DFT results

[r²SCAN + defect scattering theory] cubic intermetallic NiAl (Pm-3m) (remark: not checked against measurements): ρ0 per at.% excess Ni (dilute limit, Ni_Al antisites) = 3.65 μΩ cm, vacancy resistivity per at.% of Al in excess of stoichiometry, dilute limit, for vacant Ni sites = 8.30 μΩ cm